{"compound": "hydroxylated monoclinic HfO₂ (1̄11) with terminal and bridging OH densities of 2.3 and 2.3 nm⁻²", "system": "recoil ejection of O from the surface, 1.31 nm² slab at 0 K, O launched at 10.97 eV along the outward normal from 1.75 Å below the top atom, 3 bonds to substrate Hf, single run", "method": "r2SCAN molecular dynamics", "upward displacement of the O atom at 54.88 fs [Å]": 3.54, "upward displacement of the O atom at 66.88 fs [Å]": 4.01}
{"compound": "bare anatase TiO2(001)", "system": "recoil ejection of O from the surface, 1.28 nm² slab at 0 K, O launched at 10.17 eV along the outward normal from 0.01 Å below the top atom, 2 bonds to substrate Ti, single run", "method": "r2SCAN molecular dynamics", "upward displacement of the O atom at 4.93 fs [Å]": 0.54, "upward displacement of the O atom at 10.32 fs [Å]": 1.07, "upward displacement of the O atom at 15.59 fs [Å]": 1.51, "upward displacement of the O atom at 23.34 fs [Å]": 2.02, "upward displacement of the O atom at 32.7 fs [Å]": 2.53, "upward displacement of the O atom at 43.88 fs [Å]": 3.02}
{"compound": "adsorbate-free monoclinic ZrO₂(1̄11)", "system": "recoil ejection of O from the surface, outermost O held by 2 O-Zr bonds to the surface, knocked at 50° to the outward normal with a random open azimuth, 16.78 eV recoil, single trajectory, 1.33 nm² slab cell, 0 K", "method": "r2SCAN molecular dynamics", "upward displacement of the O atom at 5.82 fs [Å]": 0.52, "upward displacement of the O atom at 12.09 fs [Å]": 1.04, "upward displacement of the O atom at 18.98 fs [Å]": 1.51, "upward displacement of the O atom at 28.28 fs [Å]": 2.01, "upward displacement of the O atom at 40.44 fs [Å]": 2.52, "upward displacement of the O atom at 54.45 fs [Å]": 3.02}
{"compound": "fluorinated wurtzite ZnO(0001), with 5.6 bridging F per nm²", "system": "recoil ejection of O from the surface, 1.08 nm² slab at 0 K, O launched at 8.959 eV along the outward normal from 1.69 Å below the top atom, 4 bonds to substrate Zn, single run", "method": "r2SCAN molecular dynamics", "upward displacement of the O atom at 58.63 fs [Å]": 3.54, "upward displacement of the O atom at 76.62 fs [Å]": 4.06}